First-principles data

Calculations on Pd3Pt2Au4 (C2/m) with r²SCAN yield an average interband dielectric loss factor ε″ over the 800–2500 nm band of 47.
Calculations on intermetallic Mg₃ZnGa₂ (Ibam) with r²SCAN yield an average interband dielectric loss factor ε″ over the 800–2500 nm band of 29.
Calculations on chromium manganese iron nitride (CrMn₂FeN) (P4/mmm) with r²SCAN yield an average interband dielectric loss factor ε″ over the 800–2500 nm band of 25.
Calculations on intermetallic PdAgAu₆ (P4/mmm) with r²SCAN yield an average interband dielectric loss factor ε″ over the 800–2500 nm band of 16.
With r²SCAN, we obtain for yttrium ruthenium rhodium carbide (YRuRh₂C) (P4/mmm) an average interband dielectric loss factor ε″ over the 800–2500 nm band of 18.
Calculations on intermetallic MgHf₂Ga₂ (P4/mbm) with r²SCAN yield an average interband dielectric loss factor ε″ over the 800–2500 nm band of 35.
With r²SCAN, we obtain for intermetallic Ag₅Au (P4/mmm) an average interband dielectric loss factor ε″ over the 800–2500 nm band of 6.0.
Calculations on intermetallic Ba₂Sr₃Pd₂ (C2/m) with r²SCAN yield an average interband dielectric loss factor ε″ over the 800–2500 nm band of 28.
Calculations on intermetallic Sc₃MgPd₄ (I4/mmm) with r²SCAN yield an average interband dielectric loss factor ε″ over the 800–2500 nm band of 24.
Calculations on intermetallic HfPdAu (P4/nmm) with r²SCAN yield an average interband dielectric loss factor ε″ over the 800–2500 nm band of 12.
With r²SCAN, we obtain for intermetallic CaAu₁₀Al₂ (Fmmm) an average interband dielectric loss factor ε″ over the 800–2500 nm band of 57.
With r²SCAN, we obtain for barium tin germanide (Ba₃Sn₂Ge₂) (Immm) an average interband dielectric loss factor ε″ over the 800–2500 nm band of 16.
With r²SCAN, we obtain for Mn5Co3 (Cmmm) an average interband dielectric loss factor ε″ over the 800–2500 nm band of 38.
Calculations on intermetallic LaCu₆Al₆ (Immm) with r²SCAN yield an average interband dielectric loss factor ε″ over the 800–2500 nm band of 33.
With r²SCAN, we obtain for intermetallic ZrNbAl (I4/mmm) an average interband dielectric loss factor ε″ over the 800–2500 nm band of 34.
Calculations on Zr₄CSb₂P (P-3m1) with r²SCAN yield an average interband dielectric loss factor ε″ over the 800–2500 nm band of 30.
Calculations on Sc4PdGe3 (Pmm2) with r²SCAN yield an average interband dielectric loss factor ε″ over the 800–2500 nm band of 33.
Calculations on intermetallic Mg₄In₅ (I4/mmm) with r²SCAN yield an average interband dielectric loss factor ε″ over the 800–2500 nm band of 81.
Calculations on hafnium nitride (Hf₆N) (P-31c) with r²SCAN yield an average interband dielectric loss factor ε″ over the 800–2500 nm band of 35.
With r²SCAN, we obtain for barium calcium copper germanide (BaCaCuGe₃) (Fmmm) an average interband dielectric loss factor ε″ over the 800–2500 nm band of 15.
Calculations on intermetallic Pd₄PtAg₃ (C2/m) with r²SCAN yield an average interband dielectric loss factor ε″ over the 800–2500 nm band of 36.
With r²SCAN, we obtain for intermetallic MgPd₃Zn₃ (R-3m) an average interband dielectric loss factor ε″ over the 800–2500 nm band of 45.
Calculations on intermetallic CaAu₈Ga₂ (C2/m) with r²SCAN yield an average interband dielectric loss factor ε″ over the 800–2500 nm band of 53.
Calculations on intermetallic PuRh₂Au (P4/mmm) with r²SCAN yield an average interband dielectric loss factor ε″ over the 800–2500 nm band of 16.
With r²SCAN, we obtain for HfIr2Au (P4/mmm) an average interband dielectric loss factor ε″ over the 800–2500 nm band of 26.
With r²SCAN, we obtain for intermetallic Ag₉Au₂Sn (P4/mmm) an average interband dielectric loss factor ε″ over the 800–2500 nm band of 31.
Calculations on Mn₂Co₂NiRhAl₂ (P-4m2) with r²SCAN yield an average interband dielectric loss factor ε″ over the 800–2500 nm band of 21.
Calculations on intermetallic Ba₂Pd₂Ag (Immm) with r²SCAN yield an average interband dielectric loss factor ε″ over the 800–2500 nm band of 19.
With r²SCAN, we obtain for intermetallic Ca₂MgCu₃Sn₄ (P-4m2) an average interband dielectric loss factor ε″ over the 800–2500 nm band of 22.
With r²SCAN, we obtain for HfPd6Zn5 (Cmmm) an average interband dielectric loss factor ε″ over the 800–2500 nm band of 29.
Calculations on intermetallic HfZr₂Al (P4/mmm) with r²SCAN yield an average interband dielectric loss factor ε″ over the 800–2500 nm band of 50.
With r2SCAN+rVV10, we obtain for Ge₂AsTe₄ (C2/m) an average interband dielectric loss factor ε″ over the 800–2500 nm band of 29.